HfZrGa (Fmmm) by r2SCAN → absorption of a small sphere in water (400 to 700 nm) 17 μm²/μm³, absorption of a small sphere in water (700 to 1350 nm) 7.0 μm²/μm³
BaAgAl (C2/m) by r2SCAN → absorption of a small sphere in water (400 to 700 nm) 19 μm²/μm³, absorption of a small sphere in water (700 to 1350 nm) 6.5 μm²/μm³
Cu2Au5Zn (I4/mmm) by r2SCAN → absorption of a small sphere in water (400 to 700 nm) 28 μm²/μm³, absorption of a small sphere in water (700 to 1350 nm) 1.4 μm²/μm³
Sc4Pt2AuZn (R-3m) by r2SCAN → absorption of a small sphere in water (400 to 700 nm) 27 μm²/μm³, absorption of a small sphere in water (700 to 1350 nm) 7.2 μm²/μm³
Rh2IrSn4 (C2/m) by r2SCAN → absorption of a small sphere in water (400 to 700 nm) 14 μm²/μm³, absorption of a small sphere in water (700 to 1350 nm) 5.6 μm²/μm³
LaHfCo (P4/nmm) by r2SCAN → absorption of a small sphere in water (400 to 700 nm) 12 μm²/μm³, absorption of a small sphere in water (700 to 1350 nm) 5.3 μm²/μm³
TaNb2Ir (P42/mmc) by r2SCAN → absorption of a small sphere in water (400 to 700 nm) 9.3 μm²/μm³, absorption of a small sphere in water (700 to 1350 nm) 3.0 μm²/μm³
CaNi2Al2 (P4/nmm) by r2SCAN → absorption of a small sphere in water (400 to 700 nm) 24 μm²/μm³, absorption of a small sphere in water (700 to 1350 nm) 4.8 μm²/μm³
ZrPd6Au5 (Cmmm) by r2SCAN → absorption of a small sphere in water (400 to 700 nm) 14 μm²/μm³, absorption of a small sphere in water (700 to 1350 nm) 4.9 μm²/μm³
Ba2TaO4 (I4/mmm) by r2SCAN → absorption of a small sphere in water (400 to 700 nm) 5.0 μm²/μm³, absorption of a small sphere in water (700 to 1350 nm) 38 μm²/μm³
BaMgAl (Pnma) by r2SCAN → absorption of a small sphere in water (400 to 700 nm) 18 μm²/μm³, absorption of a small sphere in water (700 to 1350 nm) 6.2 μm²/μm³
Hf3NbC2N2 (R-3m) by r2SCAN → absorption of a small sphere in water (400 to 700 nm) 37 μm²/μm³, absorption of a small sphere in water (700 to 1350 nm) 2.6 μm²/μm³